DFT results

orthorhombic PbO [Fmm2] by r²SCAN+rVV10 -> exfoliation energy 11.9 meV/Å², exfoliation energy 36 meV/atom, exfoliation energy from a better stacking 22.7 meV/Å²
monoclinic ordered ZnGe0.5Si0.5N2 [P21], nitrogen vacancy defect, site 2a at 0.44 0.87 0.39 by r²SCAN with HSE06 band edges (remark: further charges may be stable) -> zero phonon line (hole capture at charge 0) 2.82 eV, relaxation energy (hole capture at charge 0) 0.59 eV, mean phonon energy (hole capture at charge 0) 56 meV, lower bound on the Huang Rhys factor (hole capture at charge 0) 10.6, classical barrier to nonradiative capture (hole capture at charge 0) 2.08 eV, emission peak if radiative (hole capture at charge 0) 2.22 eV
orthorhombic Ag2SnTeSe2 [Cmc21], (100) facet, AgSe-terminated, with SnTe beneath, from the bulk band edges by HSE -> ionization energy 5.55 eV
orthorhombic GaTaO4 [Cmmm] by r²SCAN -> nearest neighbours (Ga–O) 1.97 Å, nearest neighbours (Ta–O) 1.97 Å
rhombohedral Sb2Te3 [R-3m], neutral tellurium vacancy defect, site 6c at 0 0 0.21, Te-rich by r²SCAN+rVV10 -> defect formation energy 1.60 eV
Rb3Cr(OH)6 [R-3c], (01-12) surface, ending in half a plane of Rb over H, from the bulk band edges by r²SCAN+U -> ionization energy 3.24 eV
NdFe3(BO3)4 [R32], (01-12) surface, ending in half a plane of O over FeB, half a plane of O and O by r²SCAN+U (remark: 4f levels left out) -> calculated gap at face 1.81 eV
tetragonal AgCuCdSiS4 [I-4], (103) facet, S-terminated, with Si beneath, from the bulk band edges by r²SCAN -> electron affinity 4.36 eV
NiAs-type IrSb, (10-11) facet, terminated by a half-occupied layer of Ir, with Sb beneath by r²SCAN -> work function 4.54 eV
orthorhombic YAuAl [Pnma], (101) facet, Y2Au-terminated, with Al beneath by r²SCAN -> tensile surface stress averaged over directions 0.3 N/m
orthorhombic Ti3SnO8 [Immm], titanium vacancy defect, site 2a at 0 0 0 by r²SCAN with HSE06 band edges (remark: further charges may be stable; By its imaginary polar vibration the perfect crystal would distort at 0 K, and these numbers are for the undistorted form) -> unpaired electrons (charge +1) 1, unpaired electrons (charge -4) 0.00
CdBeTe2 [I-42d], Te on Cd's site, in the growth that favours it most by r²SCAN+rVV10 with HSE06 band edges -> formation energy with Fermi level at valence band top (charge +2) 0.88 eV, formation energy with Fermi level at valence band top (charge +1) 0.98 eV, formation energy with Fermi level at valence band top (charge 0) 1.56 eV, formation energy with Fermi level at valence band top (charge -1) 3.09 eV, formation energy with Fermi level at valence band top (charge -2) 4.99 eV
rhombohedral In6WO12 [R-3], nitrogen-for-oxygen substitution, site 18f at 0.02 0.18 0.88, in the growth that favours it most by r²SCAN with HSE06 band edges -> formation energy with Fermi level at valence band top (charge +3) -2.08 eV, formation energy with Fermi level at valence band top (charge +2) -0.65 eV, formation energy with Fermi level at valence band top (charge 0) 3.46 eV, formation energy with Fermi level at valence band top (charge -1) 5.19 eV
BaGe2P2 [P42mc], (001) surface, ending in Ba over 2 Ge, from the bulk band edges by HSE -> ionization energy 3.09 eV
triclinic KLi3PbO4 [P-1], (114) facet, KLi3PbO4-terminated, with KLi3PbO4 beneath by r²SCAN -> filled surface states above valence top 1.65 eV, empty surface states below conduction bottom 0.27 eV, tensile surface stress averaged over directions 0.6 N/m
tetragonal MgSb2O4 [P42/mbc], magnesium vacancy defect by HSE -> transition level above valence band (-1/-2) 0.99 eV, transition level below conduction band (-1/-2) 2.43 eV
cubic Y2O3, zirconium-for-yttrium substitution paired with an oxygen vacancy defect by HSE -> binding energy (positive if they attract) (Zr_Y(+1) + v_O(+2) → Zr_Y–v_O(+3)) -0.47 eV, binding energy (positive if they attract) (Zr_Y(+1) + v_O(+1) → Zr_Y–v_O(+2)) -0.28 eV, binding energy (positive if they attract) (Zr_Y(+1) + v_O(0) → Zr_Y–v_O(+1)) 0.15 eV, binding energy (positive if they attract) (Zr_Y(0) + v_O(0) → Zr_Y–v_O(0)) 0.33 eV, binding energy (positive if they attract) (Zr_Y(-1) + v_O(0) → Zr_Y–v_O(-1)) 0.36 eV, binding energy (positive if they attract) (Zr_Y(-1) + v_O(-1) → Zr_Y–v_O(-2)) 0.17 eV
monoclinic Ga2O3, tin-for-gallium substitution paired with a native oxygen interstitial by HSE (remark: Sn_Ga–O_i(+1) is lower with its parts further apart) -> net spin moment (charge +1) 0 μB
trigonal La2Au4SnBi [P-3m1], (0001) facet, Au-terminated, with La beneath by r²SCAN -> work function 4.15 eV
monoclinic ordered Hg0.5Cd0.5O [C2/m], interstitial hydrogen atom by HSE (remark: The perfect crystal gains by a distortion that a defect or a carrier set off in another calculation, so it is probably unstable at 0 K, and these numbers are for the undistorted form) -> transition level above valence band (+1/0) 1.91 eV, transition level below conduction band (+1/0) 0.07 eV
orthorhombic Ca2SnO4 [Imma], lanthanum-for-calcium substitution, site 4e at 0 0.25 0.61 by HSE -> transition level above valence band (+1/0) 3.68 eV, transition level below conduction band (+1/0) 0.06 eV
orthorhombic SrGeOSe2 [P212121], (011) facet, Sr-terminated, with Se beneath, from the bulk band edges by HSE -> ionization energy 4.85 eV
ZrOS [P213], (111) surface, ending in 3 O over Zr, from the bulk band edges by r²SCAN -> ionization energy 6.34 eV
monoclinic BaIn2O4 [P21/m], native oxygen interstitial, in the growth that favours it most by r²SCAN with HSE06 band edges -> formation energy with Fermi level in mid gap 2.02 eV
beta-Si3N4 [P63/m], C on Si's site next to a vacancy of Si by r²SCAN (remark: the host may rearrange around C_Si–v_Si(-2); C_Si–v_Si(-4) may not be converged; C_Si–v_Si can rearrange into a lower defect) -> transition level above valence band (-2/-4) 2.69 eV
SnSSe (75% Se) [Pnma], randomly substituted solid solution by r²SCAN+rVV10 -> mean nearest neighbour distances (Sn–S) 2.65 Å, mean nearest neighbour distances (Sn–Se) 2.76 Å
triclinic ordered Hf0.875Zr0.125O2 [P-1], native hafnium interstitial by r²SCAN with HSE06 band edges (remark: further charges may be stable) -> transition level above valence band (+1/0) 4.51 eV, transition level below conduction band (+1/0) 1.08 eV
CuGa(S0.625Se0.375)2 [I-42d], randomly substituted solid solution by HSE -> calculated band gap with spin-orbit coupling 1.79 eV, calculated gap bowing 0.16 eV
CuSbF6 [Fm-3m], (100) surface, ending in F over CuSbF4 by r²SCAN -> tensile surface stress averaged over directions 1.0 N/m
lutetium aluminum garnet (Lu3Al5O12), interstitial hydrogen atom by r²SCAN with HSE06 band edges -> transition level above valence band (+1/-1) 4.39 eV, transition level below conduction band (+1/-1) 2.25 eV
tetragonal BaZnPF [P4/nmm], Ba/Zn site exchange, charge: 0 by r²SCAN -> energy to exchange two nearby atoms 5.58 eV
tetragonal Ti5GeSb2 [I4/mcm], (101) facet, Ti-terminated, with Sb beneath by r²SCAN -> work function 3.88 eV